DFT results

At the r2SCAN shifted to the HSE06 gap+SOC level, Rb3SrPb2F9 (space group P-3m1) shows an optical absorption edge at 1 μm⁻¹ (direct transitions only) of 4.40 eV, a theoretical energy difference ΔE (absorption onset minus band gap) of 0.01 eV, an optical absorption edge at 10 μm⁻¹ (direct transitions only) of 4.76 eV, an α_dir(589 nm) of 0.00 per μm and an ideal solar cell efficiency for a 0.5 μm thick absorber with direct absorption only of 0.0 %.
According to r²SCAN, Pt4Cu15Au (space group P4/mmm, #123) has an atomic volume of 12.6 Å³ per atom.